Q: What does HSE06 hybrid DFT give for Pt on Si's site near the interface of pseudomorphic Si0.75Ge0.25 on Si(001) (2.1 Å into the Si0.75Ge0.25 from interface 1, at a site bonded to 4 Si) (remark: one site in one model)?
A: The position of the vertical 0 → -1 level above the top of the valence band of Si0.75Ge0.25 is 0.79 eV, the ionic relaxation energy in charge state -1 after a vertical transition from charge state 0 is 0.13 eV, the position of the vertical -1 → 0 level above the top of the valence band of Si0.75Ge0.25 is 0.52 eV, the ionic relaxation energy in charge state 0 after a vertical transition from charge state -1 is 0.14 eV and the ΔQ (0/-1) is 2.5 amu^½ Å.